Simulation summary

Task: estimate the DFT (LDA) result for substitutional boron in a sheet of carbon (1/54 substitution) (remark: doubtful: it includes the strain energy of another functional's geometry).
Answer: energy of substitution 0.83 eV

Task: estimate the DFT-PBE result for V substituting for Nb in NbSi2 [P3112] (1 in 9).
Answer: energy of substitution 0.45 eV

Q: What does PET-OMat-S (machine-learned potential) give for an antimony-on-silicon substitution (site 2 of 2) in MoSiC2 [P3m1] (1/8 substitution)?
A: The energy of substitution is 2.94 eV.

Task: estimate the r²SCAN+D3(BJ) result for a tin-on-niobium substitution in Hf5NbC6 [P-3m1] (1/4 substitution).
Answer: energy of substitution 5.42 eV

Task: estimate the DFT-PBEsol result for Mg substituting for Li in NiCu2Li [P4/mmm] (1 in 8) (remark: doubtful: it includes the strain energy of another functional's geometry).
Answer: energy of substitution -0.24 eV

Task: estimate the DFT-PBEsol result for a gallium-on-aluminum substitution in B2 IrAl [Pm-3m] (1/16 substitution).
Answer: energy of substitution 1.11 eV

Q: What does PET-OMAD-S (machine-learned potential) give for a gallium-on-platinum substitution in NiAs-type PtSb (1/16 substitution)?
A: The energy of substitution is 0.78 eV.

Task: estimate the DFT-PBEsol result for an aluminum-on-silicon substitution (next to 1 Ge and 3 Si) in GeSi3 [P2/m] (1/24 substitution).
Answer: energy of substitution 0.77 eV

Q: What does MACE-MPA-0 (machine-learned potential) give for an aluminum-on-zinc substitution in YZnGaO4 [R3m] (1/4 substitution)?
A: The energy of substitution is -3.05 eV.

Q: What does DFT-PBE give for a nitrogen-on-oxygen substitution (site 4 of 4) in Mg4Zn3O7 [C2/m] (1/21 substitution)?
A: The energy of substitution is 5.09 eV.

Q: What does LAK give for a nickel-on-iron substitution in LaFeSi [P4/nmm] (1/8 substitution) (remark: doubtful: it includes the strain energy of another functional's geometry)?
A: The energy of substitution is -1.50 eV.

Task: estimate the DFT-PBEsol result for an indium-on-germanium substitution (site 4 of 9) in Ge9Si [R3m] (1/36 substitution) (remark: doubtful: it includes the strain energy of another functional's geometry).
Answer: energy of substitution 0.79 eV

Task: estimate the DFT-PBE result for a potassium-on-strontium substitution in cubic strontium titanium oxide [Pm-3m] (1/7 substitution).
Answer: energy of substitution 4.26 eV

Task: estimate the PET-OMat-S (machine-learned potential) result for Si substituting for P in SrCuP [P63/mmc] (1 in 8).
Answer: energy of substitution 1.61 eV

Q: What does WC give for a gallium-on-silicon substitution in HfSiC2 [R3m] (1/7 substitution) (remark: doubtful: it includes the strain energy of another functional's geometry)?
A: The energy of substitution is 1.63 eV.

Q: What does DFT-PBEsol give for a gallium-on-nickel substitution in PtNiAl3 [P3m1] (1/6 substitution) (remark: doubtful)?
A: The energy of substitution is 1.61 eV.